Computed values

Crystal, Symmetry, Functional, ε′(633 nm), ε_2 at 633 nm
Ag3 Y1 Zn8, P3m1, r2SCAN meta-GGA, -15, 25
Ni3 Pt1 Se8, R-3m, r2SCAN+rVV10, 4.6, 21
Ga8 Pt1 Y2, P4/mmm, r2SCAN meta-GGA, -7.2, 24
Ca2 Rh1 Si2, C2/m, r2SCAN meta-GGA, 3.8, 15
CrSb2, Pnnm, r2SCAN meta-GGA, 12, 27
BaMgAg, Pnma, r2SCAN meta-GGA, -9.0, 12
Ce8Re13B12, R-3m, r2SCAN meta-GGA, 4.0, 27
Mg3In5Ga3, P-62m, r2SCAN meta-GGA, -36, 16